CaI2 (0001) on top of Fe2O3 (0001)
functional: r²SCAN+rVV10
work of separation: 0.361 J m⁻²
shortest nearest-neighbor distance across the interface: 2.80 Å
interface dipole: -0.346 eV